Formula	Symmetry	System	Theory	Remark	Valence band maximum below the vacuum level [eV]	experimental value
wurtzite ZnS	-	(11-20) slab, d_slab = 5.7 Å	HSE06@PBE	-	7.0	ZnS (phase not stated): ionisation energy = 7.5 eV (photothreshold)
Al3InAsSb3	R3m	(11-20) surface, 13.0 Å film	GGA-PBEsol	-	4.7	-
MoAsBr	R3m	sheet, number of layers: 1	HSE06@PBE	doubtful	6.1	-
HfZrSe4	C2/m	sheet, 2 layers	HSE06@PBE	-	6.0	-
Sb2Se3	-	sheet	GGA-PBE	-	5.2	-
HfSe2	-	sheet, at an in-plane biaxial strain of -0.8%	HSE	-	5.8	-
tetragonal ZrO2	-	(100) slab, d_slab = 9.0 Å	PW91	-	5.1	-
Hf2Sn2S3Se5	Cm	sheet, 2-layer slab	rev-vdW-DF2	doubtful	6.2	-